When TlAuF<sub>6</sub> (space group R-3m, No. 166) is calculated with HSE, the theoretical E<sub>g</sub>^dir is 2.32 eV.
When perovskite SrHfS3 (space group Pnma) is calculated with HSE, the theoretical E<sub>g</sub>^dir is 2.31 eV.